compound & symmetry & measured & theory & remark & result \\
\hline
Ge1 Pb1 Si1 & P3m1 & - & MACE-MPA-0 (machine-learned potential) & - & elastic constant C$_{44}$ 12.14 GPa \\
Rb2Cs2PBr & R-3m & - & PET-MAD-S 1.6 (machine-learned potential) & - & elastic constant C$_{44}$ 4.28 GPa; ν$_{VRH}$ 0.315; longitudinal wave velocity of the polycrystalline aggregate 2.124 km s⁻¹; aggregate shear-wave velocity V$_{S}$ 1.105 km s⁻¹; Debye temperature (elastic) 100.5 K \\
Ga6 Mg1 Mn6 & P6/mmm & - & MACE-MPA-0 (machine-learned potential) & - & elastic constant C$_{44}$ 36.95 GPa; ν$_{VRH}$ 0.271; longitudinal wave velocity of the polycrystalline aggregate 4.560 km s⁻¹; aggregate shear-wave velocity V$_{S}$ 2.557 km s⁻¹; Debye temperature (elastic) 345.0 K \\
cadmium titanate & R3c & CdTiO3 (perovskite structure, Pnma): longitudinal speed of sound 7.36 km/s (polycrystal, bulk density 6.11 g/cm3); CdTiO3 (perovskite, Pnma): transverse speed of sound 3.99 km/s (isotropic aggregate) & SevenNet-0+D3(BJ) (machine-learned potential) & - & elastic constant C$_{44}$ 42.98 GPa; ν$_{VRH}$ 0.327; longitudinal wave velocity of the polycrystalline aggregate 5.779 km s⁻¹; aggregate shear-wave velocity V$_{S}$ 2.928 km s⁻¹; Debye temperature (elastic) 433.0 K \\
Pb2TeS & R-3m & - & PET-OMat-S (machine-learned potential) & - & elastic constant C$_{44}$ 34.70 GPa; ν$_{VRH}$ 0.280; longitudinal wave velocity of the polycrystalline aggregate 2.978 km s⁻¹; aggregate shear-wave velocity V$_{S}$ 1.647 km s⁻¹; Debye temperature (elastic) 173.9 K \\
V1 Zr2 & P$\bar{6}$m2 & - & SevenNet-0 (machine-learned potential) & - & elastic constant C$_{44}$ 16.97 GPa; ν$_{VRH}$ 0.405; longitudinal wave velocity of the polycrystalline aggregate 4.432 km s⁻¹; aggregate shear-wave velocity V$_{S}$ 1.773 km s⁻¹; Debye temperature (elastic) 219.5 K \\
Cs1 F2 Na1 & P4/mmm & - & PET-MAD-S 1.6 (machine-learned potential) & - & elastic constant C$_{44}$ 8.49 GPa \\
WMoN2 & P-3m1 & - & PET-OMat-S (machine-learned potential) & - & elastic constant C$_{44}$ 278.9 GPa \\
Nb1 V1 Zn6 & P4/mmm & - & SevenNet-0 (machine-learned potential) & - & elastic constant C$_{44}$ 38.32 GPa \\
iron & Fm$\bar{3}$m & Fe (Im-3m): longitudinal speed of sound 5950 m/s (298 K, electrolytic iron), transverse speed of sound 3.178 km/s (298 K, quasi-isotropic); Fe (α, Im-3m): Debye temperature 470 K; Fe (α, bcc, Im-3m): Poisson's ratio 0.29 & GGA-PBEsol & doubtful & elastic constant C$_{44}$ 263.1 GPa; ν$_{VRH}$ 0.252; longitudinal wave velocity of the polycrystalline aggregate 7.834 km s⁻¹; aggregate shear-wave velocity V$_{S}$ 4.511 km s⁻¹; Debye temperature (elastic) 692.1 K \\
Al1 La2 O6 Sc1 & P4/mmm & - & CHGNet 0.3.0 (machine-learned potential) & - & elastic constant C$_{44}$ 61.91 GPa; ν$_{VRH}$ 0.321; longitudinal wave velocity of the polycrystalline aggregate 6.844 km s⁻¹; aggregate shear-wave velocity V$_{S}$ 3.513 km s⁻¹; Debye temperature (elastic) 507.8 K \\
indium monotelluride & P6$_{3}$/mmc & - & DFT-LDA & - & elastic constant C$_{44}$ 8.39 GPa \\
Si5 Sn1 & P3m1 & - & GFN1-xTB (tight binding) & - & elastic constant C$_{44}$ 30.61 GPa \\
Co2 Fe3 Pt1 & P$\bar{3}$m1 & - & MACE-MPA-0 (machine-learned potential) & - & elastic constant C$_{44}$ 57.60 GPa; ν$_{VRH}$ 0.361; longitudinal wave velocity of the polycrystalline aggregate 5.319 km s⁻¹; aggregate shear-wave velocity V$_{S}$ 2.479 km s⁻¹; Debye temperature (elastic) 357.0 K \\
defect chalcopyrite cadmium gallium selenide & I$\bar{4}$ & - & PET-OMAD-S (machine-learned potential) & - & elastic constant C$_{44}$ 28.68 GPa; ν$_{VRH}$ 0.264; longitudinal wave velocity of the polycrystalline aggregate 3.412 km s⁻¹; aggregate shear-wave velocity V$_{S}$ 1.932 km s⁻¹; Debye temperature (elastic) 217.9 K \\
O2 Se1 Sr1 Zr1 & P4/mmm & - & MACE-MPA-0 (machine-learned potential) & - & elastic constant C$_{44}$ 26.76 GPa; ν$_{VRH}$ 0.281; longitudinal wave velocity of the polycrystalline aggregate 5.810 km s⁻¹; aggregate shear-wave velocity V$_{S}$ 3.206 km s⁻¹; Debye temperature (elastic) 395.2 K \\
As1 Ir1 Ni1 & P4/nmm & - & PET-OMat-S (machine-learned potential) & - & elastic constant C$_{44}$ 42.83 GPa; ν$_{VRH}$ 0.388; longitudinal wave velocity of the polycrystalline aggregate 4.532 km s⁻¹; aggregate shear-wave velocity V$_{S}$ 1.937 km s⁻¹; Debye temperature (elastic) 273.2 K \\
Al2 N1 P1 & P$\bar{4}$m2 & - & GGA-PBE & - & elastic constant C$_{44}$ 86.48 GPa; ν$_{VRH}$ 0.275; empirical Vickers hardness estimate 9.468 GPa; longitudinal wave velocity of the polycrystalline aggregate 8.606 km s⁻¹; aggregate shear-wave velocity V$_{S}$ 4.797 km s⁻¹; Debye temperature (elastic) 643.7 K \\
Hf1 O4 Ta1 & R$\bar{3}$m & - & MACE-MPA-0 (machine-learned potential) & - & elastic constant C$_{44}$ 158.6 GPa; ν$_{VRH}$ 0.357; longitudinal wave velocity of the polycrystalline aggregate 6.021 km s⁻¹; aggregate shear-wave velocity V$_{S}$ 2.836 km s⁻¹; Debye temperature (elastic) 432.1 K \\
Pd & Fm-3m & C44 71.7 GPa (single crystal, 300 K, adiabatic) & r2SCAN meta-GGA & - & elastic constant C$_{44}$ 63.35 GPa \\
Cd2 S3 Zn1 & P3m1 & - & MACE-MPA-0 (machine-learned potential) & - & elastic constant C$_{44}$ 14.63 GPa; ν$_{VRH}$ 0.350; longitudinal wave velocity of the polycrystalline aggregate 4.209 km s⁻¹; aggregate shear-wave velocity V$_{S}$ 2.022 km s⁻¹; Debye temperature (elastic) 234.0 K \\
Al1 As2 In2 Sb1 & P3m1 & - & GGA-PBEsol & doubtful & elastic constant C$_{44}$ 22.69 GPa; ν$_{VRH}$ 0.378; empirical Vickers hardness estimate 2.145 GPa; longitudinal wave velocity of the polycrystalline aggregate 3.756 km s⁻¹; aggregate shear-wave velocity V$_{S}$ 1.661 km s⁻¹; Debye temperature (elastic) 183.0 K \\
In1 Mo3 Te3 & P6$_{3}$/m & - & DFT-LDA & - & elastic constant C$_{44}$ 32.66 GPa; ν$_{VRH}$ 0.249; longitudinal wave velocity of the polycrystalline aggregate 3.274 km s⁻¹; aggregate shear-wave velocity V$_{S}$ 1.893 km s⁻¹; Debye temperature (elastic) 217.4 K \\
Co1 Mn1 Ni3 Pt3 & P$\bar{4}$m2 & - & PET-OMat-S (machine-learned potential) & - & elastic constant C$_{44}$ 109.3 GPa \\